First-principles data

We ran DFT-r2SCAN on Er2Ru2O7 (Fd-3m) and found that its mean Bader charge (Er) is 2.23 e, its mean Bader charge (Ru) is 1.90 e and its mean Bader charge (O) is -1.18 e.
When Tb11In6Ge4 (I4/mmm) is calculated with DFT-r2SCAN, the mean Bader charge (Tb) is 1.41 e, the mean Bader charge (In) is -1.24 e and the mean Bader charge (Ge) is -2.01 e.
We ran DFT-r2SCAN on CaMgGe2O6 (C2/c) and found that its mean Bader charge (Ca) is 1.60 e, its mean Bader charge (Mg) is 1.78 e, its mean Bader charge (Ge) is 2.45 e and its mean Bader charge (O) is -1.38 e.
When C4H8N2O6U (C2/c) is calculated with r²SCAN+rVV10, the mean Bader charge (N) is -0.76 e, the mean Bader charge (H) is 0.19 e, the mean Bader charge (U) is 3.07 e, the mean Bader charge (C) is 0.69 e and the mean Bader charge (O) is -0.97 e.
When RbNpCl5 (C2/c) is calculated with r²SCAN+U, the mean Bader charge (Rb) is 0.90 e, the mean Bader charge (Np) is 2.36 e and the mean Bader charge (Cl) is -0.65 e.
When KInCl4 (Pnna) is calculated with r²SCAN+rVV10, the mean Bader charge (K) is 0.87 e, the mean Bader charge (In) is 1.68 e and the mean Bader charge (Cl) is -0.64 e.
When ScCr2Ga4 (I4/mmm) is calculated with DFT-r2SCAN, the mean Bader charge (Sc) is 1.46 e, the mean Bader charge (Cr) is 0.45 e and the mean Bader charge (Ga) is -0.59 e.
When MgZrTa (Cmme) is calculated with DFT-r2SCAN, the mean Bader charge (Mg) is 0.36 e, the mean Bader charge (Zr) is -0.04 e and the mean Bader charge (Ta) is -0.30 e.
We ran r²SCAN+rVV10 on KTlGeTe3 (P-1) and found that its mean Bader charge (K) is 0.81 e, its mean Bader charge (Tl) is 0.42 e, its mean Bader charge (Ge) is 0.43 e and its mean Bader charge (Te) is -0.55 e.
When TaPtSe5 (Cmcm) is calculated with r²SCAN+rVV10, the mean Bader charge (Pt) is 0.12 e, the mean Bader charge (Ta) is 1.85 e and the mean Bader charge (Se) is -0.39 e.
When CsKHI3 (Cmcm) is calculated with r²SCAN+rVV10, the mean Bader charge (Cs) is 0.83 e, the mean Bader charge (K) is 0.83 e, the mean Bader charge (H) is 0.10 e and the mean Bader charge (I) is -0.58 e.
When LaRuAl4Ge2 (P4/mmm) is calculated with DFT-r2SCAN, the mean Bader charge (La) is 1.46 e, the mean Bader charge (Ru) is -4.56 e, the mean Bader charge (Al) is 1.67 e and the mean Bader charge (Ge) is -1.80 e.